Compound & Space group & System & Functional & Result \\
\hline
B2 AgMg & - & - & PBEsol & near-Fermi-level density of states (DOS, window half-width ≈ 0.2 eV) 0.284 states/eV per atom; average Fermi velocity 12.87 10⁵ m/s \\
CoNiSi$_{2}$ & Pmc2$_{1}$, #26 & +1% (001) biaxial strain & r2SCAN & mean atomic volume 11.8 A^3/atom \\